Calculated properties

a perfect crystal of fcc Cu, pulled normal to (513) at 0 K with the lateral lattice held and no shear, in its smallest cell, which allows no slip; r²SCAN; mean lateral stress σ_lat at the normal-stress peak, tension positive: 16.3 GPa